Calculated properties

compound & space group & system & functional & remark & result \\
\hline
titanium disilicide & Cmcm, no. 63 & shear displacement by [100] across the (001) plane, d = 1.78 Å between the atomic planes on either side of the cut, cell setting with a < c < b & PBEsol on r²SCAN geometries & not checked against measurements & unstable stacking fault energy γ$_{usf}$ with relaxation only normal to the slip plane 1984 mJ/m² \\
carbon & Fd-3m, no. 227 & 1/2[1-10](111) slip, shuffle-set slip, ε$_{zz}$ = −3% (z along the slip-plane normal), with the work term for the corresponding constant stress & LDA on r²SCAN geometries & not checked against measurements & unstable stacking fault energy γ$_{usf}$ with relaxation only normal to the slip plane 11080 mJ/m² \\
zinc(II) selenide & F-43m, no. 216 & 1/2[1-10](111) slip, shuffle set, n = 10×10²⁰ cm⁻³ & LDA on r²SCAN geometries & not checked against measurements & unstable stacking fault energy γ$_{usf}$ with relaxation only normal to the slip plane 694 mJ/m² \\
indium(III) arsenide & P6$_{3}$mc, no. 186 & 1/3[-1-123](11-22) slip, glide plane in the 1.38 Å interlayer gap & HSE06 on r²SCAN geometries & not checked against measurements; the cell has little or no gap & γ$_{us}$ (normal and lateral relaxation) 1309 mJ/m² \\
silicon carbide & P6$_{3}$mc, no. 186 & 1/3[-1100](0001) slip, 4H crystal, shear across the narrowly spaced glide-set layers, 3% shortening along the plane normal, stress kept at that value and its work included in the energy & LDA on r²SCAN geometries & not checked against measurements & unstable stacking fault energy γ$_{usf}$ with relaxation only normal to the slip plane 3339 mJ/m²; γ-surface energy at the full slip vector, atoms relaxed only perpendicular to the slip plane 25.3 mJ/m² \\
NiSi2 & Fm-3m & slip by 1/2[1-10] on (111), between atomic planes 1.58 Å apart, under 2% tensile biaxial strain in the plane & RPBE on r²SCAN geometries & not checked against measurements & γ$_{us}$ (normal and lateral relaxation) 689 mJ/m² \\
GaN & P63mc & slip by 1/3[-12-10] on (10-10), between atomic planes 1.84 Å apart, with 2×10²⁰ free electrons per cm³ & PBEsol on r²SCAN geometries & not checked against measurements & unstable stacking fault energy γ$_{usf}$ with relaxation only normal to the slip plane 2352 mJ/m² \\
gallium antimonide & F-43m, no. 216 & 1/2[110](001) slip, glide plane in the 1.53 Å interlayer gap & r²SCAN & not checked against measurements & unstable stacking fault energy γ$_{usf}$ with relaxation only normal to the slip plane 1620 mJ/m²; fractional slip displacement at the energy maximum, relaxed only along the plane normal 0.5; peak restoring shear stress from the GSFE curve, normal-only relaxation 13.86 GPa \\
aluminum nitride & P6$_{3}$mc, no. 186 & 1/3[1-100](0001) slip, glide set, electron-doped to 2×10²⁰ e⁻/cm³ & HSE06 on r²SCAN geometries & not checked against measurements & unstable stacking fault energy γ$_{usf}$ with relaxation only normal to the slip plane 2462 mJ/m²; γ-surface energy at the full slip vector, atoms relaxed only perpendicular to the slip plane 186 mJ/m² \\
indium(III) nitride & P6$_{3}$mc, no. 186 & 1/3[1-100](0001) slip, glide-set plane, p-type with a carrier density of 10×10²⁰ cm^-3 & PBEsol on r²SCAN geometries & not checked against measurements & unstable stacking fault energy γ$_{usf}$ with relaxation only normal to the slip plane 1323 mJ/m²; γ-surface energy at the full slip vector, atoms relaxed only perpendicular to the slip plane 67.1 mJ/m² \\
zinc telluride & F-43m, no. 216 & 1/2[1-10](111) slip, shuffle-set slip, ε$_{zz}$ = −3% (z along the slip-plane normal), with the work term for the corresponding constant stress & r²SCAN & not checked against measurements & unstable stacking fault energy γ$_{usf}$ with relaxation only normal to the slip plane 791 mJ/m²; fractional slip displacement at the energy maximum, relaxed only along the plane normal 0.5; peak restoring shear stress from the GSFE curve, normal-only relaxation 6.25 GPa \\
ruthenium aluminide & Pm-3m, no. 221 & shear displacement by [001] across the (110) plane, normal strain of +3% across the plane (positive = tensile), σ$_{⊥}$ held at the resulting value and its work included & LDA on r²SCAN geometries & not checked against measurements & unstable stacking fault energy γ$_{usf}$ with relaxation only normal to the slip plane 933 mJ/m² \\
cadmium(II) sulfide & F-43m, no. 216 & 1/2[110](001) slip, glide plane in the 1.47 Å interlayer gap & PBEsol on r²SCAN geometries & not checked against measurements & unstable stacking fault energy γ$_{usf}$ with relaxation only normal to the slip plane 1193 mJ/m² \\
silicon & Fd-3m, no. 227 & 1/2[1-10](111) slip, shuffle set, normal strain of +3% (positive = tensile), energies as enthalpies at that constant normal stress & HSE06 on r²SCAN geometries & not checked against measurements & γ$_{us}$ (normal and lateral relaxation) 1893 mJ/m² \\
boron nitride & P6$_{3}$mc, no. 186 & 1/3[1-100](0001) slip, glide set & r²SCAN & not checked against measurements & unstable stacking fault energy γ$_{usf}$ with relaxation only normal to the slip plane 3448 mJ/m²; fractional slip displacement at the energy maximum, relaxed only along the plane normal 0.5; peak restoring shear stress from the GSFE curve, normal-only relaxation 77.48 GPa; γ-surface energy at the full slip vector, atoms relaxed only perpendicular to the slip plane -236 mJ/m² \\
BAs & F-43m & slip by 1/2[1-10] on (110) & LDA on r²SCAN geometries & not checked against measurements & unstable stacking fault energy γ$_{usf}$ with relaxation only normal to the slip plane 4294 mJ/m² \\
nickel monoaluminide & Pm-3m, no. 221 & 1/2[1-11](110) slip, normal strain of +3% across the plane (positive = tensile), σ$_{⊥}$ held at the resulting value and its work included & PBEsol on r²SCAN geometries & not checked against measurements & unstable stacking fault energy γ$_{usf}$ with relaxation only normal to the slip plane 735 mJ/m²; γ-surface energy at the full slip vector, atoms relaxed only perpendicular to the slip plane 650 mJ/m² \\
niobium arsenide & I4$_{1}$md, no. 109 & shear displacement by [1-10] across the (112) plane, glide plane in the 1.89 Å interlayer gap & RPBE on r²SCAN geometries & not checked against measurements & unstable stacking fault energy γ$_{usf}$ with relaxation only normal to the slip plane 2169 mJ/m² \\
molybdenum phosphide & P-6m2, no. 187 & shear displacement by [0001] across the (01-10) plane & RPBE on r²SCAN geometries & not checked against measurements & unstable stacking fault energy γ$_{usf}$ with relaxation only normal to the slip plane 1801 mJ/m² \\
zinc(II) sulfide & F-43m, no. 216 & 1/2[1-10](111) slip, shuffle-set slip, ε$_{zz}$ = −3% (z along the slip-plane normal), with the work term for the corresponding constant stress & HSE06 on r²SCAN geometries & not checked against measurements & unstable stacking fault energy γ$_{usf}$ with relaxation only normal to the slip plane 962 mJ/m² \\
aluminum antimonide & F-43m, no. 216 & 1/2[110](001) slip, glide plane in the 1.54 Å interlayer gap & LDA on r²SCAN geometries & not checked against measurements & unstable stacking fault energy γ$_{usf}$ with relaxation only normal to the slip plane 1516 mJ/m² \\
scandium trialuminide & Pm-3m, no. 221 & 1/2[1-10](111) slip, interplanar spacing at the slip plane 2.34 Å, 2% biaxial tensile strain in the slip plane & r²SCAN & not checked against measurements & unstable stacking fault energy γ$_{usf}$ with relaxation only normal to the slip plane 1037 mJ/m²; fractional slip displacement at the energy maximum, relaxed only along the plane normal 0.6; peak restoring shear stress from the GSFE curve, normal-only relaxation 9.80 GPa; γ-surface energy at the full slip vector, atoms relaxed only perpendicular to the slip plane 607 mJ/m² \\
molybdenum disilicide & I4/mmm, no. 139 & 1/2[1-11](110) slip, slip between atomic layers 2.20 Å apart, 3% compression along the plane normal, energies as enthalpies at fixed normal stress & LDA on r²SCAN geometries & not checked against measurements & unstable stacking fault energy γ$_{usf}$ with relaxation only normal to the slip plane 2639 mJ/m² \\
osmium & P6$_{3}$/mmc, no. 194 & 1/3[-12-10](10-10) slip, 2% in-plane biaxial tension (strain) & r²SCAN & not checked against measurements; the true top may lie between two points & γ$_{us}$ (normal and lateral relaxation) 1575 mJ/m²; u$_{max}$/u$_{slip}$ on the γ-line, relaxed both normal to the plane and sideways 0.32 \\